{"formula": "LaPd2Pt3", "sg": "P6/mmm", "xc": "r²SCAN", "ΔE_f [eV atom⁻¹]": -0.78}
{"formula": "BaSbI", "sg": "Cmcm", "xc": "r2SCAN+rVV10", "ΔE_f [eV atom⁻¹]": -1.46}
{"formula": "LiSnI3", "sg": "Cmc21", "xc": "r2SCAN+rVV10", "ΔE_f [eV atom⁻¹]": -0.83}
{"formula": "Ta5Ga2Ge", "sg": "I4/mcm", "xc": "r²SCAN", "ΔE_f [eV atom⁻¹]": -0.34}
{"formula": "NiRh2Pt5", "sg": "Fmmm", "xc": "r²SCAN", "ΔE_f [eV atom⁻¹]": -0.05}
{"formula": "Mg2Ag3Au2", "sg": "C2/m", "xc": "r²SCAN", "ΔE_f [eV atom⁻¹]": -0.29}
{"formula": "Sr2CuTaO6", "sg": "Fm-3m", "xc": "r²SCAN", "ΔE_f [eV atom⁻¹]": -2.63}
{"formula": "NaV2AsO8", "sg": "C2/m", "xc": "r²SCAN", "ΔE_f [eV atom⁻¹]": -2.12}
{"formula": "ScPuBr4", "sg": "P-1", "xc": "r2SCAN+rVV10", "ΔE_f [eV atom⁻¹]": -1.75}
{"formula": "Ti4Ir3", "sg": "P-1", "xc": "r²SCAN", "ΔE_f [eV atom⁻¹]": -0.86}
{"formula": "Cs4Al2S5", "sg": "P-1", "xc": "r2SCAN+rVV10", "ΔE_f [eV atom⁻¹]": -1.55}
{"formula": "Ca3AgZn3", "sg": "C2/m", "xc": "r²SCAN", "ΔE_f [eV atom⁻¹]": -0.27}
{"formula": "C6H5ClN4", "sg": "P2_1/c", "xc": "r2SCAN+rVV10", "ΔE_f [eV atom⁻¹]": 0.01}
{"formula": "Y4SnBi2", "sg": "I-42d", "xc": "r2SCAN+rVV10", "ΔE_f [eV atom⁻¹]": -0.95}
{"formula": "La2CoCuGa", "sg": "P2_1/m", "xc": "r²SCAN", "ΔE_f [eV atom⁻¹]": -0.26}
{"formula": "ZrVB3", "sg": "Cmcm", "xc": "r²SCAN", "ΔE_f [eV atom⁻¹]": -0.89}